Simulation summary

1. Zn4As5P3 (P1): LDA (remark: doubtful: it includes the strain energy of another functional's geometry) energy relative to the composition-weighted average of ZnP2 and ZnAs2 in their Pna21 forms 17.19 meV atom⁻¹